First-principles data

Formula & Space group & Case & Functional & Remark & Smallest-magnitude principal value of the ¹⁷⁷Hf hyperfine tensor [MHz] & ¹⁷⁷Hf principal hyperfine coupling constant (middle by magnitude) [MHz] & ¹⁷⁷Hf A-tensor eigenvalue of largest magnitude [MHz] \\
\hline
monoclinic HfO2 & P21/c & Ca on Hf's site next to N on O's site, charge +2, spin 1/2, on the O site with 3 Hf at a mean 2.08 Å, about C1 symmetry, nucleus: Hf with 6 O at 2.01 to 2.24 Å, 3.14 Å from the atom with the most spin & HSE06 & the isotropic part lacks core polarization & 18.5 & 18.9 & 26.2 \\
zircon-type hafnium silicate & - & Y-on-Hf substitution complexed with a Ti-on-Hf substitution, charge 0, spin 1/2, about C1 symmetry, nucleus: Hf with 8 O at 2.08 to 2.69 Å, 4.74 Å from the atom with the most spin & HSE06 & the isotropic part lacks core polarization & -5.47 & -7.31 & -7.71 \\
HZO & Pc, #7 & F-on-O substitution complexed with an Al-on-Zr substitution, polar orthorhombic phase, Hf and Zr in alternate (001) planes, charge -1, spin 1/2, on the O site with 1 Hf and 2 Zr at a mean 2.11 Å, about C1 symmetry, nucleus: Hf with 7 O at 2.05 to 2.28 Å, 3.29 Å from the atom with the most spin & HSE06 & hardly checked against measurements for such a metal; the isotropic part lacks core polarization & -2.69 & -12.7 & -14.8 \\